Simulation summary

Calculations on Rb2AgNbS4(0 1 0) surface (Fddd) (thickness t = 10.1 Å) with PBEsol yield a calculated smallest direct gap of 1.403 eV.
With PET-MAD-S 1.6 (machine-learned potential), we obtain for the neutral v_Ga defect (next to 5 Au) in YAu3Ga2 (P-1) (24-atom supercell, referenced to the pure elements) a defect formation energy of 1.14 eV.
With r²SCAN, we obtain for Hf4Sb2AsP(11-20) surface (P-3m1) (thickness t = 7.6 Å) a mean distance to the nearest neighbour of 2.632 Å, a distance between the film's outermost nuclei of 6.351 Å and a shortest distance between two atoms of 2.473 Å.
With rMS-RPBEl, we obtain for the (100) surface of WPd2 (Immm) (4.1 Å film) (remark: doubtful) a density of states within about 0.2 eV of the Fermi level of 1.120 states/eV per atom.
Calculations on the neutral Va_V defect (next to 2 Rh and 6 V) in V7Rh (Im-3m) (32-atom host supercell, Rh-rich regime) with PBEsol yield a defect formation energy of 2.77 eV.
Calculations on the neutral v_O defect (next to 3 La and 1 Zr) in La2ZrO5 (Cmcm) (32-atom supercell, referenced to the pure elements) with r²SCAN yield a defect formation energy of 6.78 eV.
Calculations on Nb3C2 (C2/m) with HSE06 yield a calculated band gap of 0.00 eV.
With r²SCAN, we obtain for Sc5PBi4 (Immm) a volume of 25.4 Å³ per atom.
Calculations on TiCu8 (I4/mmm) with PET-OMAD-S (machine-learned potential) yield a volume of 11.9 Å³ per atom.
Calculations on FeRh4 (I4/mmm) with HSE06 (remark: not the ground state) yield a net moment of 0.86 μB per atom.
With rVV10, we obtain for an isolated sheet of Ta2Mo3S5Se5 (Cm) (layer count 2) (remark: doubtful) a work function of 5.65 eV.
With LDA, we obtain for Sb substituting for Sn (site 4 of 5) in Sn5S4Se6 (P3m1) (1 in 15) (remark: doubtful) a net spin moment of the cell of 0.120 μB and a largest spin moment on one atom of 0.017 μB.